First-principles data

CsTlTiF$_{6}$ (P3m1) by PBEsol (remark: doubtful: the cell and its end members may not have kept one structure) -> energy of mixing from Tl2TiF6 and Cs2TiF6 in the P-3m1 structure 4.406 meV/atom